r2SCAN run on crystalline HfMoN2 on top of HfSiO4, with 4.5 O/nm² at the interface (remark: a learned potential made the glass; this method failed its lab check) finished: effective work function = 4.747 eV
r2SCAN run on crystalline TaZrC2 on amorphous ZrO2 (remark: a learned potential made the glass; this method failed its lab check) finished: effective work function = 3.696 eV
r2SCAN run on largely disordered BeNb on amorphous HfSiO4 with 2 O/nm² between them (remark: a learned potential made the glass; this method failed its lab check) finished: effective work function = 4.059 eV
r2SCAN run on crystalline Mo3WC4 on amorphous HfO2 (remark: a learned potential made the glass; this method failed its lab check) finished: effective work function = 4.329 eV
r2SCAN run on crystalline MoTa on top of Al2O3, with 7 O/nm² at the interface (remark: a learned potential made the glass; this method failed its lab check) finished: effective work function = 4.650 eV
r2SCAN run on largely disordered LuPt on amorphous HfO2 with 7 O/nm² between them (remark: a learned potential made the glass; this method failed its lab check) finished: effective work function = 3.848 eV
r2SCAN run on largely disordered CaSr on top of ZrO2 (remark: a learned potential made the glass; this method failed its lab check) finished: effective work function = 3.400 eV
r2SCAN run on Ni3Be on amorphous HfO2 (remark: a learned potential made the glass; this method failed a lab check: effective work function on HfO₂) finished: effective work function = 4.243 eV
r2SCAN run on BaSr on amorphous SiO2 (remark: a learned potential made the glass) finished: effective work function = 2.878 eV, work function of the parted electrode = 2.371 eV
r2SCAN run on crystalline W3Ru on amorphous ZrO2 with 4.5 O/nm² between them (remark: a learned potential made the glass; this method failed its lab check) finished: effective work function = 4.453 eV
r2SCAN run on crystalline Al3V on top of HfO2, with 4.5 O/nm² at the interface (remark: a learned potential made the glass; this method failed its lab check) finished: effective work function = 3.551 eV
r2SCAN run on MnSc on top of Al2O3 (remark: a learned potential made the glass; this method failed a lab check: effective work function on HfO₂) finished: effective work function = 3.358 eV